## U2PN2 [P-3m1], (10-11) surface, 5.8 Å film
LDA results
spin polarisation near the Fermi level: 62.71 %
largest spin moment on one atom: 0.928 μB

## orthorhombic Cs2ZrI3Cl3 [No. 42], Te substitutional on Cl (site 2 of 2), 8.33% Te doping
HSE06 results
lattice constant a: 11.29 Å
lattice constant b: 11.49 Å
lattice constant c: 11.78 Å
mean distance from the doped site to its nearest neighbour: 2.840 Å
change in volume per atom: 1.396 %

## hexagonal YPt2Ga [No. 194]
BLYP results
density of states within about 0.2 eV of the Fermi level: 0.479 states/eV per atom

## Sn2S3Te, sheet
HSE06 results
electron affinity: 5.14 eV

## trigonal Zn2Al3(11-20) surface [No. 164], film thickness 9.8 Å
rMS-RPBEl results
density of states within about 0.2 eV of the Fermi level: 0.391 states/eV per atom

## HfZrS2Te2 [P2/m], sheet, 1 layer
r2SCAN+rVV10 results
remark: doubtful
work function: 5.09 eV

## hexagonal Cd3S2Te(10-10) surface [No. 186], film thickness 7.4 Å
HSE06 results
ionization potential: 5.62 eV

## monoclinic Li2TaO3(010) surface [No. 12], film thickness 8.8 Å
r2SCAN results
surface energy: 1.89 J/m²

## SnCl2 [C2/m], neutral Cl vacancy (site 2 of 3), 27-atom cell
rVV10 results
net spin moment of the cell: 1 μB
largest spin moment on one atom: 0.257 μB

## tetragonal TaVAl6 [No. 123]
SCAN results
density of states within about 0.4 eV of the Fermi level: 0.199 states/eV per atom

## tetragonal Pt17AuAg9 [No. 107]
HSE06 results
density of states within about 0.4 eV of the Fermi level: 0.693 states/eV per atom

## MgPt3 [I4/mmm], neutral Mg vacancy, 32-atom cell, Mg-rich
HSE06 results
remark: doubtful: it includes the strain energy of another functional's geometry
defect formation energy: 3.59 eV

## hexagonal ZrAgAl(11-20) surface [No. 194], film thickness 9.1 Å
HSE06 results
density of states within about 0.2 eV of the Fermi level: 0.770 states/eV per atom

## Nb7Mo [I4/mmm], (100) surface, 9.2 Å film
r2SCAN+D3(BJ)-ATM results
work function: 4.52 eV

## orthorhombic Hf2Co5B4 [No. 69], Au substitutional on Co (site 1 of 3), on 1 of 15 sublattice sites
rMS-RPBEl results
density of states within about 0.4 eV of the Fermi level: 0.486 states/eV per atom

## monoclinic Au4Ag5In(100) surface [No. 12], film thickness 21.7 Å
PBEsol results
remark: doubtful: the k-mesh, or the interpolation on it, may be too coarse
work function: 4.56 eV

## hexagonal ScNi6Si6 [No. 191], Pt substitutional on Ni, 16.7% Pt doping
LDA (VWN) results
density of states within about 0.4 eV of the Fermi level: 0.464 states/eV per atom

## double perovskite Ba2CaReO6 [No. 225], La substitutional on Ba, on 1 of 8 sublattice sites
vdW-DF-cx results
density of states within about 0.4 eV of the Fermi level: 0.529 states/eV per atom

## BaPdGa [P63/mmc]
optB88-vdW results
density of states within about 0.4 eV of the Fermi level: 0.801 states/eV per atom

## rhombohedral Ge2SeTe [No. 160], 2D slab, layer number N = 1
rev-vdW-DF2 results
remark: doubtful
electron affinity: 3.61 eV

## rhombohedral Mg4PtSi2(11-20) surface [No. 166], film thickness 11.0 Å
optB88-vdW results
calculated band gap: 0.00 eV

## InGa4Te7 [Pmn21], Cd substituting for Ga (site 2 of 2), 1 in 8
r2SCAN results
lattice constant a: 17.43 Å
lattice constant b: 7.005 Å
lattice constant c: 6.988 Å
mean distance from the doped site to its 4 nearest neighbours: 2.850 Å
change in volume per atom: 2.043 %

## trigonal Fe3Al2Si [No. 164]
OFR2 results
density of states within about 0.4 eV of the Fermi level: 0.880 states/eV per atom
spin polarisation near the Fermi level: -37.54 %
largest spin moment on one atom: 0.396 μB

## B2 ruthenium monosilicide, In substitutional on Si, on 1 of 16 sublattice sites
r2SCAN results
lattice constant a: 2.933 Å
mean distance from the doped site to its 8 nearest neighbours: 2.631 Å
change in volume per atom: 1.972 %

## VW3N4 [Imm2], (100) surface, 7.1 Å film
HSE06 results
density of states within about 0.2 eV of the Fermi level: 0.295 states/eV per atom

## tetragonal La2SnO(001) surface [No. 129], film thickness 9.2 Å
SevenNet-0 (machine-learned potential) results
surface energy: 0.48 J/m²

## triclinic Lu4Hf3O12 [No. 2], S substitutional on O (site 6 of 6), on 1 of 24 sublattice sites
r2SCAN+rVV10 results
calculated widest gap near the Fermi level: 4.066 eV
calculated gap between filled and empty levels: 4.066 eV

## monoclinic Rb2TeO2F4 [No. 12]
HISS results
mean electron mass: 0.72 electron masses

## trigonal Au2Cu2Sn3Bi(11-20) surface [No. 156], film thickness 10.7 Å
PET-MAD-S 1.6 (machine-learned potential) results
surface energy: 0.76 J/m²

## cubic HfCoNiGa(110) surface [No. 216], film thickness 6.3 Å
PBEsol results
surface energy: 1.91 J/m²

## trigonal CoAl5(10-10) surface [No. 164], film thickness 9.7 Å
PBEsol results
density of states within about 0.2 eV of the Fermi level: 0.555 states/eV per atom
spin polarisation near the Fermi level: -10.06 %
largest spin moment on one atom: 0.643 μB

## CaHfIr [P4/nmm], (100) surface, 4.5 Å film
HSE06 results
remark: doubtful
density of states within about 0.2 eV of the Fermi level: 0.636 states/eV per atom